Calculated properties

* niobium diselenide (#194): LDA (remark: doubtful: it includes the strain energy of another functional's geometry) energy of formation -0.90 eV per atom
* MoW3S8, sheet: PET-OMat-S (machine-learned potential) energy of formation -0.85 eV per atom
* CdZn<sub>3</sub>O<sub>4</sub> (#38): SevenNet-l3i5 (machine-learned potential) energy of formation -1.28 eV per atom
* Si2GeN4 (P1): MACE-MPA-0 (machine-learned potential) energy of formation -0.81 eV per atom
* Al<sub>4</sub>AsSb<sub>3</sub> (#160): r2SCAN energy of formation -0.33 eV per atom
* Zr<sub>2</sub>Sn<sub>2</sub>Se<sub>5</sub>S<sub>3</sub>, 2D form: LAK (remark: doubtful: it includes the strain energy of another functional's geometry) energy of formation -0.91 eV per atom
* monoclinic HfO2 (P21/c): PBE energy of formation -3.57 eV per atom [experiment: formation enthalpy = -3.9547 eV/atom (monoclinic, 298 K)]
* PtPdSi<sub>2</sub> (#31): PBEsol energy of formation -0.69 eV per atom